HSE06 without dispersion (on r2SCAN+U+rVV10's structures) run on Mn7(As3O6)2(OH)8 (R-3, #148), scheme: MBD-FI, parts: layers finished: exfoliation energy in HSE06 without a dispersion term = -2.9 meV/Å²
r²SCAN run on Re2GaAlSi2 (P4mm) finished: formation energy = -0.43 eV/atom
r²SCAN run on Sr4TcO6 (R-3c, #167) finished: formation energy = -2.73 eV/atom
HSE run on NaLiBe3O4 (I41/a, #88) finished: calculated band gap = 7.72 eV